C on O's site next to C on O's site in HfO2 in Pca21 (charge -1, at a 4-fold site of O, C1 symmetry) was studied in PBEsol at r2SCAN's lattice, where its C–C bond length at the defect equals 1.472 Å.

The C–O complex (C_i–O_i) in 4H-carborundum (net spin 1 μB at charge +1 and 0 μB at charge 0) was studied in r²SCAN (remark: such barriers missed their lab check, and real ones can be far lower), where its activation barrier for capture of a hole at charge 0, Marcus model equals 0.30 eV.

Within DD-PBE0 on HSE06 geometries, the Ga–H complex (Ga_Mg–H_i) in magnesium monoxide (MgO) (charge -1, spin 1/2, about C3v symmetry, nucleus: Mg with 6 O at 2.01 to 2.12 Å, 4.29 Å from the atom with the most spin, mean of 3 alike) (remark: this charge is never the stable one) is found to have a ²⁵Mg quadrupolar coupling constant CQ of -4.93 MHz and a spin density integrated over the atom's Voronoi cell of 0.009 electrons.

Rh on Zr's site in HfZrO4 in Cmmm was studied in DD-RSH-CAM (remark: this charge state isn't settled), where its nearest-neighbor Rh-O distance (charge state +3) equals 1.91 Å, its magnitude of the Rh displacement from its lattice site for defect charge +3 equals 0.08 Å, its nearest-neighbor Rh-O distance (charge state +1) equals 1.91 Å, its magnitude of the Rh displacement from its lattice site for defect charge +1 equals 0.00 Å, its nearest-neighbor Rh-O distance (charge state 0) equals 1.98 Å and its magnitude of the Rh displacement from its lattice site for defect charge 0 equals 0.00 Å.

Within HSE, B on Si's site next to C on Si's site in β-Si3N4 in P63/m (net spin 2 μB at charge +1 and 1 μB at charge 0, in a metastable form at charge 0) is found to have a (1+/0) donor level above the valence band of 0.86 eV and a donor ionization energy (1+/0) of 4.91 eV.

Within r²SCAN, cubic gallium(III) antimonide (GaSb) in F-43m (under a constant hydrostatic tension of 2 GPa, in shear on (111) along [11-2], other stresses relaxed, stress and strain counted from the hydrostatic state) is found to have a shear-induced dilatation at 1.4% shear strain of 0.0 %, a shear-induced dilatation at 3.5% shear strain of 0.0 %, a shear-induced dilatation at 7% shear strain of 0.0 %, a shear-induced dilatation at 10.5% shear strain of -0.1 %, a shear-induced dilatation at 14% shear strain of -0.1 % and a shear-induced dilatation at 17.5% shear strain of -0.3 %.

Within HSE06 on r2SCAN geometries, an O atom (bonded to 2 Ga and 1 Zn at 1.83 to 1.95 Å) (the higher in coupling of 2 such) in gallium zinc oxide (amorphous, 5 Ga per 1 Zn) (defect-free, quenched sample 8) (remark: such values missed their lab check; a learned potential made the glass) is found to have a ¹⁷O C_Q of 5.52 MHz.

An ordered monolayer of the amine C4H11N (R-NH2 → RNH2*, R = butyl) on bare Al(111) substrate was studied in optB88-vdW on rev-vdW-DF2 geometries (remark: not checked against measurements; a thicker slab binds a little more weakly; a small difference, which magnifies errors), where its differential reaction energy per molecule from 3.63 to 4.15 molecules/nm² (negative = favorable) equals -0.3 eV and its differential reaction energy per molecule from 4.15 to 4.84 molecules/nm² (negative = favorable) equals -1.1 eV.

Os incorporated on the Zr sublattice (Os_Zr) in monoclinic zirconium(IV) oxide (charge +1, spin 3/2, about C1 symmetry, nucleus: O with 1 Os at 2.03 Å and 3 Zr at 2.19 to 2.35 Å, 2.03 Å from the atom with the most spin) was studied in PBEsol on HSE06 geometries, where its isotropic ¹⁷O hyperfine constant A_iso equals -2.44 MHz, its A_dip(¹⁷O) (A∥ = A_iso + 2A_dip) equals 2.89 MHz, its ¹⁷O CQ equals -2.99 MHz and its spin density integrated over the atom's Voronoi cell equals 0.110 electrons.

An O atom (bonded to H and C; donating an H bond to O) of intact adsorbed acetylacetone (enol) on clean silicon (111) surface with its 2×2 adatom–rest-atom reconstruction (coverage 0.65 per nm²) was studied in PBEsol ΔSCF on r2SCAN+rVV10 geometries (remark: not checked against measurements; the real surface's full reconstruction is left out; at best metastable, as a reacted form is lower), where its O 1s XPS binding-energy shift w.r.t. O bonded to H and C in gas-phase 2,4-pentanedione (Hacac) equals -1.84 eV.

Within r²SCAN, a Zn atom (bonded to 4 O; 3.92 Å from the defect) at an O vacancy holding one H (charge -1; as H on metal; the missing O was bonded to 2 In, 1 Ga and 1 Zn; nearest metals In at 2.0 Å, In at 2.2 Å, Zn at 2.5 Å, Ga at 3.0 Å and Zn at 3.1 Å) in non-crystalline In–Ga–Zn oxide with [In]:[Ga]:[Zn] = 2:1:3 (remark: not checked against measurements; a learned potential made the glass; metals trap two of the electrons, and in HSE06 such forms are almost never as stable as charge +1; without the cell's charged background, about 0.2 eV higher per unit of positive charge; with the core hole its sign may differ) is found to have an initial-state zinc 1s core-electron binding energy minus its mean value in the film without defects of -0.49 eV and an initial-state contribution to the Zn 1s binding energy shift, referenced to the same atom with no defect present of -0.10 eV.

Within transition-state theory on HSE06-D3(BJ)//r2SCAN+rVV10, the ligand transfer F* + SiCl4 → Cl* + SiFCl3, which hands Cl to a top Al atom (originally bonded to 2 O and 2 F; already with 1 Cl in place of as many F) on fluorinated α-Al2O3(0001), with 10.2 F per nm² (1.37 nm² cell) (remark: r2SCAN+rVV10 missed its lab check on barriers; a lower path may exist; the products lie above the transition state; the starting surface has a lower form) is found to have a log10(rate/s⁻¹) per free site, from the gas at 1 Torr and 150 °C of -15.9, a log10(rate/s⁻¹) per free site, from the gas at 1 Torr and 250 °C of -12.7, a log10(rate/s⁻¹) per free site, from the gas at 1 Torr and 350 °C of -10.5, a log10 k (k in s⁻¹) at 150 °C, starting from the adsorbed state of -9.3, a log10 k (k in s⁻¹) at 250 °C, starting from the adsorbed state of -5.3 and a log10 k (k in s⁻¹) at 350 °C, starting from the adsorbed state of -2.6.

Within RPBE//rev-vdW-DF2, the dissociation of adsorbed WOF4 into adsorbed WOF3 and F on O-covered, Si-terminated tetragonal WSi2(112) (12.1 O nm⁻²) (1.24 nm² cell) (remark: the barrier may be too high, as the path starts above the reactants' lowest state; the surface itself rearranges; the layer rearranges into a higher form than its reference, and a lower one may exist; may include a further rebuilding of the surface; DFT didn't follow the whole path; an earlier saddle may be higher; the clean surface's value is doubtful) is found to have an ETS(covered) − ETS(clean), both relative to the gas phase of 1.09 eV.

The reaction O-Sn(NMe2)3* + N2H4 → O-Sn(NMe2)2(NHNH2)* + HNMe2 (co-reactant's ligand exchange; following O-H* + Sn(NMe2)4 → O-Sn(NMe2)3* + HNMe2; the grafted Sn is bonded to one O of the surface) on α-cristobalite SiO2(101) with a single-silanol density of 4.9 nm⁻² (1.63 nm² cell) was studied in r2SCAN+rVV10, where its μ_after − μ_before for the surface in this step (per cell, outward component, without any gaseous product) equals 0.17 e Å.

Within harmonic transition-state theory on r2SCAN+rVV10//rev-vdW-DF2, splitting of CH2CH* into co-products CH2* and CH* on the (100) face of rhodium (remark: the same calculation in rev-vdW-DF2 missed its lab check on barriers) is found to have a log₁₀ of the forward rate constant kf (s⁻¹) at 200 °C of 1.5, a log₁₀ of the forward rate constant kf (s⁻¹) at 300 °C of 3.6, a log₁₀ of the forward rate constant kf (s⁻¹) at 400 °C of 5.0 and a log10 of the reverse rate coefficient in s⁻¹ per surface site at 300 °C, for unit coverages of the reacting species of -2.3.

Cd diffusing interstitially in tetragonal N3Ta4 in I4/mmm (vacancy-ordered rock-salt structure) was studied in RPBE on r2SCAN geometries (remark: not checked against measurements), where its migration barrier within the (001) plane equals 3.52 eV, its Em (3D), upper bound equals 4.76 eV and its dissolution energy of Cd at the rate-limiting saddle point (reference: bulk cadmium) equals 11.61 eV.

gaseous Co(SiH3) (name: (silyl)cobalt) was studied in binary-encounter-Bethe (BEB) theory on G0W0 levels//ωB97X-D3(BJ) (remark: not checked against measurements), where its total electron-impact ionization cross section at 8 eV equals 0.0260 Å², its total electron-impact ionization cross section at 10 eV equals 0.375 Å², its total electron-impact ionization cross section at 12 eV equals 0.992 Å², its total electron-impact ionization cross section at 15 eV equals 2.38 Å², its total electron-impact ionization cross section at 20 eV equals 4.37 Å² and its total electron-impact ionization cross section at 30 eV equals 6.91 Å².

Within LAK with a full core hole on r2SCAN geometries, an O atom (neighbours In at 2.08 Å (which has 5 O), In at 2.12 Å (5 O), In at 2.24 Å (6 O), In at 2.27 Å (6 O); 3.43 Å from the defect) at an O vacancy (charge +2; the missing O was bonded to 4 In; nearest metals In at 2.3 Å, In at 2.5 Å, In at 2.6 Å, In at 2.7 Å and Zn at 3.2 Å) in indium zinc oxide (amorphous, 5 In per 1 Zn) (remark: such values missed their lab check; a learned potential made the glass) is found to have an E_onset(with defect) − E_onset(without defect) for the same atom's O K-edge absorption of -0.45 eV and a shift of the intensity-weighted mean energy of the O K-edge absorption vs. the same atom with the defect absent of 0.50 eV.

the reaction Al(N(CH3)2)2I* → Al(N(CH3)2)2* + I* on Al/Cu-terminated θ-CuAl2(101) was studied in rev-vdW-DF2 (remark: this method puts whole depositions too far uphill), where its reaction energy with each species adsorbed separately equals 0.22 eV.

P_Si near the Si2N2O/Si(001) interface (3.5 Å into the Si from interface 1) was studied in TASK (remark: one site in one model; shallow levels aren't counted; includes a wider rearrangement of the stack), where its stable charge state throughout the Si band gap equals 1 e.

I41/amd TiO2 (anatase) as a freestanding (101) slab 6 cation layers thick (2×1 cell, bare, doped with 1 Zr for Ti per 39 Å² cell, dopants in the second cation layer) was studied in PBEsol on r2SCAN+rVV10 geometries (remark: the same calculation in r2SCAN+rVV10 missed its lab check), where its segregation energy from the film's middle (negative if favorable) equals -0.048 eV per Zr.

Within LAK on r2SCAN geometries, a Ga atom (bonded to 4 O; 3.50 Å from the defect) at an O vacancy holding one H (charge -1; as H on metal; the missing O was bonded to 1 In, 1 Ga and 1 Zn; nearest metals In at 1.6 Å, Zn at 1.9 Å, Ga at 2.1 Å, Ga at 3.1 Å and Ga at 3.3 Å) in non-crystalline In–Ga–Zn oxide with [In]:[Ga]:[Zn] = 1:2:1 (remark: such values missed their lab check; a learned potential made the glass; it may ionize in a larger cell; metals trap two of the electrons, and in HSE06 such forms are almost never as stable as charge +1; includes a lasting rearrangement of the glass; the sign means little, as η is near 1) is found to have a C_Q(⁷¹Ga) of 13.5 MHz.

Within HISS, a regular O atom near the interface of SiO2 on Si0.75Ge0.25(001) strained to Si (0.5 Å into the amorphous SiO2 from interface 1, total charge +1, reaction: H in a bond of the channel → H on the interface's O) (remark: one path at one site in one model; not checked against measurements) is found to have a reverse barrier of 1.48 eV.

a Si dangling bond (backed by three C) with added Cl near the interface of nitrided SiO2 on the polar faces of 4H-SiC (0.7 Å into the 4H-SiC from interface 1, the Si face, (0001), of 4H-SiC against nitrided SiO2) was studied in r²SCAN (remark: one site in one model; the site was built around H, so may be tight; a lower structure may be missing; not checked against measurements), where its dissociation energy for release of a free Cl atom, defect charge q = 0 in both initial and final states equals 4.33 eV, its Eb(Cl) (free-atom reference, EF = EV of 4H-SiC, positive if bound) equals 3.27 eV, its binding energy relative to an isolated Cl atom with the Fermi level at midgap of 4H-SiC (positive = bound) equals 4.33 eV and its binding energy with respect to free atomic chlorine for a Fermi level at the 4H-SiC conduction-band edge (positive means favourable) equals 4.17 eV.

Within rev-vdW-DF2, CH3NCH* → CH3N* + CH* on D0₂₃ ZrAl3(110) (Al-terminated) is found to have a length of the breaking C-N bond in the transition state of 2.07 Å, a transition-state imaginary-mode wavenumber with immobile slab atoms, sign dropped of 392 cm⁻¹, a net QTAIM charge on the adsorbate in the transition state of -2.42 e and a ZPVE correction to the forward barrier height of -0.11 eV.

The Si–Si complex (Si_Hf–Si_Hf) in zircon-type hafnium(IV) silicate (charge +3, spin 3/2, about C1 symmetry, nucleus: O with 1 Si at 1.64 Å and 2 Hf at 2.15 to 2.22 Å, 4.43 Å from the atom with the most spin) was studied in r2SCAN on HSE06 geometries (remark: in a test radical the isotropic part was over 25% off the all-electron value), where its isotropic ¹⁷O hyperfine constant A_iso equals -4.71 MHz and its A_dip(¹⁷O) (A∥ = A_iso + 2A_dip) equals -4.30 MHz.

outward diffusion of N at the Co/Si-terminated CoSi(100) surface (the most weakly bound atom of an adsorbed layer of 5.1 N atoms/nm² (4 per cell), with the others left on the surface, from its most stable site up to 2.15 Å deep to that on the surface) was studied in BEEF-vdW + harmonic transition-state theory on rescaled rev-vdW-DF2 geometries and vibrations (remark: not checked against measurements; magnetic, but relaxed without spin; the saddle leads to a state with a displaced host atom), where its log₁₀(k/s⁻¹) at 200 °C equals 11.2, its log₁₀(k/s⁻¹) at 300 °C equals 11.6 and its log₁₀(k/s⁻¹) at 400 °C equals 11.8.

Within rev-vdW-DF2, MoCl adsorbed on the Si-terminated Mo3Si(110) surface precovered with 5.9 Si atoms/nm² (1.35 nm² cell) is found to have a net atoms-in-molecules (AIM) charge of the adsorbate of 0.02 e, a ΔWF on adsorption of 0.30 eV and a wavenumber of the stiffest harmonic adsorbate mode of 372 cm⁻¹.

Within PBE0-D3(BJ)//ωB97X-D3(BJ), the encounter complex in the gas-phase protolytic reaction of Ta(CH3O)2(CH3)Cl2 with CH3OH yielding Ta(CH3O)3Cl2 and CH4 (singlet) (remark: not checked against measurements) is found to have an enthalpy at 298 K with respect to the infinitely separated reactants of -46.0 kJ/mol.

AlH(CH3)2* on Al/Ni-terminated NiAl(110) with 3.0 EtCp/nm² (1.64 nm² cell) was studied in RPBE//rev-vdW-DF2 (remark: the same calculation in rev-vdW-DF2 missed its lab check on clean surfaces), where its adsorption energy E_ads (negative = bound) equals -0.43 eV.

Within RPBE//rev-vdW-DF2, adsorbed NH2NH on chd-precovered (1.2 nm⁻²) Ru(10-15) (1.69 nm² cell, chd: 1,3-cyclohexadiene) (remark: the same calculation in rev-vdW-DF2 missed its lab check on clean surfaces) is found to have a ΔE_form (ref. NH3(g) and H2(g)) of 1.11 eV.

The reaction H* + H* → H2(g) (recombinative desorption) at two bonded surface atoms (Al-H and As-H) on (110)-oriented AlAs surface, otherwise free of adsorbates (1.36 nm² cell) was studied in r2SCAN+rVV10 (remark: its k-points omit Γ, so the gap may be too wide), where its pre-reaction HOMO level of the slab relative to E_vac equals -5.81 eV, its vacuum-aligned lowest empty level of the slab before the surface reaction equals -3.89 eV and its E_HOMO (slab, vs. vacuum, after reaction, any gas product removed) equals -5.81 eV.